DFT results

We ran r2SCAN+rVV10 on 1H-MoSe2 monolayer, free-standing, with one top-side Se point vacancy and one K atom (where it lands from below) and found that its Bader partial charge of potassium is 0.89 e, its Hirshfeld magnetic moment of K is 0.00 Bohr magnetons, its N↑ − N↓ is 1 Bohr magnetons and its shortest potassium–selenium distance is 3.19 Å.
When the reaction MoCp(CO)2(NO)* → Mo(cyclo[CCHCHCHCH])(CO)2(NO)* + H* on Mo(110) precovered with 1.7 (Cp) per nm² (1.75 nm² cell) is calculated with r2SCAN+rVV10//rev-vdW-DF2 (remark: the same calculation in rev-vdW-DF2 missed its lab check on clean surfaces' barriers; an adsorbed state may be short-lived; it may split as it lands; the barrier may be too high, as the path starts above the reactants' lowest state), the ETS − EIS, with the adsorbed reactant as initial state is 2.30 eV.
When the splitting of SiClCH3* into CH3* and SiCl* on the tetragonal MoSi2(112) surface with silicon as the outermost layer is calculated with harmonic transition-state theory on RPBE//rev-vdW-DF2, the log10 of the forward rate constant in s⁻¹ at 200 °C is -1.2, the log10 of the forward rate constant in s⁻¹ at 300 °C is 1.2 and the log10 of the forward rate constant in s⁻¹ at 400 °C is 2.9.
We ran rev-vdW-DF2 on HCOO(ads) on Ru(0001) with an initial EtCp coverage of 1.9 per nm² (1.59 nm² cell) and found that its total net Bader charge summed over the adsorbate atoms is -0.66 e, its adsorbate-induced work function change is -0.10 eV and its largest harmonic frequency of the adsorbed species is 2907 cm⁻¹.
When a free-standing (100) film of 4 cation layers cut from body-centred tetragonal (P42/mnm) GaN (indexed on a 5.5 × 5.5 × 3.2 Å cell, bare) is calculated with HSE06 on r2SCAN+rVV10 geometries (remark: this method missed its lab check; the k-mesh can miss a band edge), the ionisation energy I from bulk Ev (mean of top and bottom faces) is 6.32 eV.
When an O atom (neighbours Ga at 1.84 Å (which has 4 O), Ga at 1.87 Å (4 O), Ga at 2.08 Å (5 O); 3.33 Å from the defect) at an O vacancy (charge +2; the missing O was bonded to 3 Ga; nearest metals Ga at 2.2 Å, Ga at 2.3 Å, Ga at 2.7 Å, Ga at 3.3 Å and Ga at 3.8 Å) in amorphous Ga2O3 (1 eV broadening, energy scale calibrated to ZnO's measured peak) is calculated with r2SCAN with a full core hole (remark: such values missed their lab check; a learned potential made the glass), the onset energy of the oxygen K-edge NEXAFS spectrum at the 0.25 Mb level is 532.56 eV, the center of gravity of the O K-edge absorption from 528 to 548 eV is 538.70 eV, the position of the 1st of 2 absorption peaks at the O K edge is 534.5 eV and the energy of the 2nd of 2 peaks in the O K-edge XANES is 540.6 eV.
When a surface Si atom (bonded to 4 Ni, and to N of the adsorbate; 0.2 Å above the adsorbate-free surface's top heavy atom) beside intact adsorbed N2O on clean NiSi(010) (Pnma setting, b the shortest axis) (coverage 0.89 per nm²) is calculated with RPBE ΔSCF on r2SCAN+rVV10 geometries (remark: its lab check passed, but had no case like this; the thin slab distorts; the surface is metastable, as it has a lower form; at best metastable, as a reacted form is lower; a bond of the surface opens), the Si 2p3/2 BE (vs. EF, one-point calibration to experiment) is 99.67 eV and the Si 2p3/2 binding energy shift relative to the substrate peak is -0.01 eV.
When the reaction CH3* + H* → CH2* + H2(g) (elimination from an adsorbed fragment; the group's H leaves with the other site's H, and its C atom bonds to that site) at two neighbouring atoms of a step's edge (Si-CH3 and Si-H) on stepped 4H-SiC(000-1) surface with bilayer steps, H-terminated except at the reaction site (2.62 nm² cell) is calculated with transition-state theory on ωB97M-V//r2SCAN+rVV10 (remark: not checked against measurements), the log₁₀ of the first-order rate constant for barrier crossing at 1100 °C, in s⁻¹ is -1.0, the log₁₀ of the first-order rate constant for barrier crossing at 1350 °C, in s⁻¹ is 1.4 and the log₁₀ of the first-order rate constant for barrier crossing at 1600 °C, in s⁻¹ is 3.1.
We ran ωB97M-V//r2SCAN+rVV10 on the etch step (*Ge)2(*GeH)SiH + HCl(g) → (*Ge)(*GeH)SiHCl + *GeH (HCl breaking the Si-Ge back bond; Ge in place of three of the site's Si neighbours) on dimer-reconstructed Si(100)-(2×1) surface with each dimer atom capped by one H (1.18 nm² cell) (remark: not checked against measurements) and found that its E_ads before reaction (negative = bound) is -0.19 eV and its reaction energy ΔE = E(product) − E(separated reactants), most favorable site found is -0.14 eV.
We ran r2SCAN+rVV10 on the reaction Al-O + H2 → Al-H + H-O of one molecule with one Al-O bond in amorphous Al2O3 (at one 1.78 Å bond picked as typical, with the attacked Al bonded to 5 O, and the leaving O to 3 Al at angles of 129° and 136° to the bond) (remark: barely checked against measurements; a learned potential made the glass; other bonds change too; probably about 0.2 eV too low, to judge by coupled cluster on molecules; the search is unsure in glasses with a metal; the attacked bond doesn't fully break; a higher saddle may lie on the way) and found that its transition-state energy relative to the gas-phase molecule and pristine glass is 2.93 eV and its activation barrier ΔE‡ referenced to the molecule's most stable precursor state at the bond is 2.66 eV.
When the gas-phase dissociative ionization e⁻ + ZnMeI → ZnMe + I⁺ + 2 e⁻ is calculated with r2SCAN-D4//ωB97X-D3(BJ) (remark: not checked against measurements), the thermochemical onset at 0 K is 13.84 eV.
We ran rev-vdW-DF2 on the dissociation of adsorbed CH3NC(CH3)(O)NCH3 into adsorbed CH3NC(CH3)(O)NCH2 and H on Co(0001) (remark: this method missed its lab check) and found that its ETS − EIS, with the adsorbed reactant as initial state is 0.56 eV.
When the reaction [C2H3O2]* + MoCl5 → Cl* + [C2H3O2]MoCl4* at a full inhibitor layer of acetic acid (bound by AcOH + OH* → C2H3O2* + H2O; 3.9 per nm²) on amorphous Ta2O5 with 4.7 OH per 100 Å² of surface (1.27 nm² cell, gas at 10 Pa) is calculated with transition-state theory on HSE06-D3(BJ)//r2SCAN+rVV10 (remark: not checked against measurements; from a constrained structure, not a true saddle; in the adsorbed product the ligand only bridges to the surface; one patch of a glass that a learned potential made; other bonds change too; the slab has a lower form; with estimated vibrations), the log10 of the backward rate constant (s⁻¹) at 400 °C is 8.1.
When GeRhTa (Pnma) (r2SCAN structure, axes b < a < c) is calculated with r2SCAN with spin–orbit coupling + Boltzmann transport with a constant relaxation time (remark: the same calculation in r2SCAN missed its lab check on Hall coefficients for a constant mean free path; the mean Hall coefficient's sign depends on the scattering that is assumed), the 295 K ordinary Hall coeff. (low field, B along a, − for electrons, + for holes) is -14.0 ×10⁻¹⁰ m³/C, the 295 K ordinary Hall coeff. (low field, B along b, − for electrons, + for holes) is -0.764 ×10⁻¹⁰ m³/C, the initial slope dρ_H/dB of the ordinary Hall resistivity at 295 K for B ∥ c (negative if electron-like) is -41.7 ×10⁻¹⁰ m³/C and the orientation-averaged normal Hall coefficient at 295 K (low field, negative for n-type conduction) is -18.8 ×10⁻¹⁰ m³/C.
When an O atom (bonded to 2 In, 1 Ga and 1 Zn; 3.08 Å from the defect) at an O vacancy (charge 0; the missing O was bonded to 1 In, 1 Ga and 2 Zn; nearest metals Ga at 1.7 Å, Zn at 1.9 Å, Zn at 2.0 Å, In at 2.9 Å and Ga at 3.2 Å) in amorphous In-Ga-Zn oxide (In:Ga:Zn = 4:2:3) is calculated with r2SCAN meta-GGA (remark: such values missed their lab check; a learned potential made the glass; the sign means little, as η is near 1), the C_Q(¹⁷O) is -2.70 MHz and the quadrupole asymmetry parameter η is 0.90.
When interstitial Pd inside the layer in free-standing monolayer 2H-MoS2 is calculated with HSE06 hybrid DFT (remark: a further charge may be stable), the ground-state charge for electron chemical potential at midgap is 0.00 e, the highest thermodynamically stable charge state is 1 e and the stable charge state, min. is -1 e.